ordered PtGe0.375Si0.625 in No. 6, -0.5% isotropic strain within the (001) plane / PBEsol / maximum distance from Ge to its first-shell neighbors 2.921 Å / ε⊥ (normal to the (001) plane) 0.524 %
SnSi3C2Ge2 in Pm, +2.4% shear strain between [001] and [010] / r2SCAN (remark: doubtful: a label or description may not fit the structure that was computed) / maximum distance from Ge to its first-shell neighbors 3.137 Å